DFT results

Q: What does r²SCAN give for Sr5LaV2O7N3 (P2_1, monoclinic)?
A: The net magnetization is 0.0 Bohr magnetons per atom.

Task: estimate the r²SCAN result for Ba3SnO5 (P4/mmm, tetragonal).
Answer: net magnetization 0.0 Bohr magnetons per atom

Task: estimate the r²SCAN result for Co3Ni2CuTe2 (P3m1, trigonal) (remark: the magnetic order is undecided).
Answer: net magnetization 0.9 Bohr magnetons per atom

Task: estimate the r2SCAN+U+rVV10 result for andradite garnet Ca3Fe2Si3O12.
Answer: net magnetization 0.0 Bohr magnetons per atom